First-principles data

Within LAK on r2SCAN geometries, an O atom (bonded to 1 In, 1 Ga and 2 Zn at 1.93 to 2.15 Å) in a-InGaZnO4 (low density, 4.75 g/cc) (pristine structure from quench run 4) (remark: such values missed their lab check; a learned potential made the glass) is found to have a ¹⁷O NMR quadrupolar coupling parameter C_Q of 1.77 MHz.